First-principles data

Q: What does HSE06 on r2SCAN geometries give for the I1-type BSF on (0001) in hexagonal InP (P63mc) (image separation of 51 Å) (remark: a shift away from the gap comes only from the repetition)?
A: The computed decrease in band gap is 0.005 eV, the VBM shift relative to the perfect crystal is -0.002 eV and the conduction band minimum relative to that of the pristine bulk is -0.008 eV.

Q: What does HSE06 on r2SCAN geometries give for the four-layer ABAB-stacked (hexagonal) inclusion on (111) in cubic GaN (F-43m) (both interfaces combined, period 49 Å) (remark: not checked against measurements; a shift away from the gap comes only from the repetition)?
A: The computed decrease in band gap is 0.070 eV, the VBM shift relative to the perfect crystal is 0.079 eV and the conduction band minimum relative to that of the pristine bulk is 0.009 eV.

Q: What does r2SCAN give for the extrinsic stacking fault on (111) in BeTe (F-43m) (repeated every 52 Å) (remark: not checked against measurements; a shift away from the gap comes only from the repetition)?
A: The computed decrease in band gap is -0.015 eV, the VBM shift relative to the perfect crystal is 0.016 eV and the conduction band minimum relative to that of the pristine bulk is 0.032 eV.

Q: What does HSE06 on r2SCAN geometries give for the (111) coherent twin boundary in cubic GaAs (F-43m) (rotation-type twin, boundary-to-boundary separation 36 Å) (remark: not checked against measurements; a shift away from the gap comes only from the repetition)?
A: The computed decrease in band gap is 0.001 eV, the VBM shift relative to the perfect crystal is 0.009 eV and the conduction band minimum relative to that of the pristine bulk is 0.008 eV.

Task: estimate the HSE06 on r2SCAN geometries result for the (11-20) inversion domain boundary with the IDB* structure in hexagonal InN (P63mc) (image separation of 30 Å) (remark: not checked against measurements; a shift away from the gap comes only from the repetition).
Answer: computed decrease in band gap -0.016 eV, VBM shift relative to the perfect crystal 0.003 eV and conduction band minimum relative to that of the pristine bulk 0.019 eV

Q: What does r2SCAN give for the double-layer Shockley stacking fault (5,1) on the (0001) basal plane of hexagonal SiC (P63mc) (polytype 6H, Zhdanov numbers along the outward normal of the Si face, one fault per 45 Å) (remark: not checked against measurements; a shift away from the gap comes only from the repetition)?
A: The computed decrease in band gap is 0.345 eV, the VBM shift relative to the perfect crystal is -0.006 eV and the conduction band minimum relative to that of the pristine bulk is -0.351 eV.

Q: What does r2SCAN give for the (10-10) inversion domain boundary with the IDB* structure in hexagonal BeO (P63mc) (compressed by 3% perpendicular to the plane, with the work term for that constant stress included, periodic images 30 Å apart) (remark: not checked against measurements; a shift away from the gap comes only from the repetition)?
A: The computed decrease in band gap is 0.001 eV, the VBM shift relative to the perfect crystal is -0.006 eV and the conduction band minimum relative to that of the pristine bulk is -0.006 eV.

Q: What does r2SCAN give for the extrinsic stacking fault (ESF) on (111) in cubic AlSb (F-43m) (image separation of 46 Å) (remark: not checked against measurements)?
A: The computed decrease in band gap is 0.027 eV, the VBM shift relative to the perfect crystal is 0.023 eV and the conduction band minimum relative to that of the pristine bulk is -0.004 eV.

Task: estimate the HSE06 on r2SCAN geometries result for the (110) antiphase boundary in cubic ZnS (F-43m) (periodic faults 30 Å apart, at +2% equibiaxial in-plane strain, after lateral sliding from ideal registry) (remark: not checked against measurements).
Answer: computed decrease in band gap 1.590 eV, VBM shift relative to the perfect crystal 1.366 eV, conduction band minimum relative to that of the pristine bulk -0.224 eV and computed bandgap of the fault-free crystal 3.118 eV

Task: estimate the TASK on r2SCAN geometries result for the twin-like I3 (T2) stacking fault on (0001) planes in hexagonal GaP (P63mc) (image separation of 51 Å) (remark: not checked against measurements; a shift away from the gap comes only from the repetition).
Answer: computed decrease in band gap 0.028 eV, VBM shift relative to the perfect crystal -0.008 eV and conduction band minimum relative to that of the pristine bulk -0.036 eV

Task: estimate the r2SCAN result for the (110) antiphase boundary in cubic ZnSe (F-43m) (after in-plane rigid-body translation from the ideal structure, 3% tensile strain normal to the plane, including work against the constant stress, fault spacing 31 Å) (remark: not checked against measurements).
Answer: computed decrease in band gap 1.002 eV, VBM shift relative to the perfect crystal 0.605 eV and conduction band minimum relative to that of the pristine bulk -0.397 eV

Q: What does HSE06 on r2SCAN geometries give for the (111) coherent twin boundary in cubic GaSb (F-43m) (rotational twin, under 2% in-plane biaxial compression, one boundary per 36 Å) (remark: not checked against measurements; a shift away from the gap comes only from the repetition)?
A: The computed decrease in band gap is -0.008 eV, the VBM shift relative to the perfect crystal is 0.013 eV and the conduction band minimum relative to that of the pristine bulk is 0.021 eV.

Q: What does TASK on r2SCAN geometries give for the intrinsic stacking fault on (111) in CdSe (F-43m) (repeated every 50 Å) (remark: not checked against measurements; a shift away from the gap comes only from the repetition)?
A: The computed decrease in band gap is -0.004 eV, the VBM shift relative to the perfect crystal is 0.006 eV and the conduction band minimum relative to that of the pristine bulk is 0.010 eV.

Task: estimate the HSE06 on r2SCAN geometries result for the (111) coherent twin boundary in cubic ZnTe (F-43m) (rotational twin, 3% compressive strain normal to the plane, including the work against the corresponding constant stress, periodic images 34 Å apart) (remark: not checked against measurements; a shift away from the gap comes only from the repetition).
Answer: computed decrease in band gap -0.015 eV, VBM shift relative to the perfect crystal -0.008 eV and conduction band minimum relative to that of the pristine bulk 0.007 eV

Task: estimate the TASK on r2SCAN geometries result for the I1-type BSF on (0001) in hexagonal ZnO (P63mc) (compressed by 3% perpendicular to the plane, with the work term for that constant stress included, periodic images 48 Å apart) (remark: not checked against measurements).
Answer: computed decrease in band gap 0.046 eV, VBM shift relative to the perfect crystal 0.025 eV and conduction band minimum relative to that of the pristine bulk -0.021 eV

Task: estimate the r2SCAN result for the I2-type BSF on (0001) in hexagonal Ge (P63/mmc) (image separation of 53 Å) (remark: not checked against measurements; a shift away from the gap comes only from the repetition).
Answer: computed decrease in band gap -0.024 eV, VBM shift relative to the perfect crystal -0.017 eV and conduction band minimum relative to that of the pristine bulk 0.007 eV